{"formula": "CdHg4SeTe4", "sg": "R3m", "case": "+4.5% biaxial strain in the (11-20) plane", "xc": "r2SCAN", "lattice constant a [Å]": 4.712, "lattice constant c [Å]": 58.61, "density [g/cm³]": 6.943, "mean distance to the nearest neighbour [Å]": 2.829, "shortest distance from Hg to its first shell of neighbours [Å]": 2.759, "longest distance from Hg to its first shell of neighbours [Å]": 2.918}
{"formula": "LaBi2As", "sg": "C2/m, no. 12", "xc": "PBEsol", "lattice constant a [Å]": 6.472, "lattice constant b [Å]": 6.500, "lattice constant c [Å]": 5.168, "density [g/cm³]": 9.652, "mean distance to the nearest neighbour [Å]": 3.236, "mean distance from As to its 12 nearest neighbours [Å]": 3.384}
{"formula": "MgTiIrRh", "sg": "F-43m", "xc": "r2SCAN", "lattice constant a [Å]": 6.149, "density [g/cm³]": 10.49, "mean distance to the nearest neighbour [Å]": 2.662}
{"formula": "Zr3TaC2N2", "sg": "R-3m, no. 166", "case": "-3% (0001) biaxial strain", "xc": "r2SCAN", "lattice constant a [Å]": 3.144, "lattice constant c [Å]": 32.44, "density [g/cm³]": 9.089, "mean distance to the nearest neighbour [Å]": 2.250, "shortest distance from C to its first shell of neighbours [Å]": 2.221, "longest distance from C to its first shell of neighbours [Å]": 2.277}